| Formula | Symmetry | System | Theory | Remark | Ionization energy [eV] |
|---|---|---|---|---|---|
| Al2InF9 | P321 | (10-10) surface plane | r2SCAN meta-GGA | - | 10.18 |
| Ca3Se2S | Cc | (010) surface plane | r2SCAN+rVV10 | - | 5.23 |
| Ca4OF6 | P42/nmc | (201) surface plane | r2SCAN meta-GGA | - | 5.22 |
| RbTbCdTe3 | Cmcm | (010) surface | r2SCAN+rVV10 | 4f levels left out | 3.37 |
| Al2BeS4 | I-42m | (103) surface plane | r2SCAN meta-GGA | - | 7.15 |
| MoLaO3 | Pnma | (121) surface plane | r2SCAN+U | - | 4.31 |
| InCrB2O6 | R-3 | (10-14) surface plane | r2SCAN+U+rVV10 | - | 6.73 |
| MgLa2O4 | Cmce | (100) surface plane | r2SCAN meta-GGA | - | 5.50 |
| Al2Mg2Se4S | P-3m1 | (0001) surface plane | r2SCAN+rVV10 | - | 5.21 |
| SnCu2Tl2Te4 | Fmm2 | (110) surface plane | r2SCAN meta-GGA | - | 5.07 |
| chromium tantalate | I41md | (100) surface plane | r2SCAN meta-GGA | - | 6.49 |
| Ca2AsI | R-3m | (0001) surface plane | r2SCAN+rVV10 | - | 4.95 |
| TaTiRbO5 | Pnma | (001) surface plane | r2SCAN meta-GGA | - | 5.71 |
| CuBiP2Se6 | P-31c | (0001) surface plane | r2SCAN+rVV10 | - | 5.25 |
| CuRbBr2 | C2/c | (010) surface plane | r2SCAN+rVV10 | - | 4.49 |
| ordered ZnSe0.8S0.2 | I-4 | (210) surface plane | r2SCAN+rVV10 | - | 6.02 |
| ScHo3O6 | R-3 | (21-34) surface plane | r2SCAN meta-GGA | 4f levels left out | 4.98 |
| Ta2CoZn2O8 | C2/c | (100) surface plane | r2SCAN meta-GGA | - | 4.28 |
| ordered Ga0.5Al0.5Sb | P-4m2 | (112) surface plane | r2SCAN meta-GGA | - | 4.89 |
| LaNb3O9 | P21/m | (10-1) surface | r2SCAN meta-GGA | - | 7.12 |
| BiSb3S6 | P21/m | (001) surface plane | r2SCAN+rVV10 | - | 6.09 |
| InAuO2 | P63/mmc | (10-10) surface plane | r2SCAN meta-GGA | - | 5.38 |
| half-Heusler lithium zinc arsenide | - | (110) surface plane | r2SCAN+rVV10 | - | 4.13 |
| pyrochlore gadolinium titanate | - | (110) surface plane | r2SCAN meta-GGA | - | 5.92 |